Computed values

monoclinic Hf3Cu4Si4 [#12] / HSE06 / density of states within about 0.4 eV of the Fermi level 0.305 states/eV per atom
monoclinic TiAu9 [#12], Pd dopant on an Au site (site 2 of 5), 1 out of 27 / r2SCAN / density of states within about 0.4 eV of the Fermi level 0.452 states/eV per atom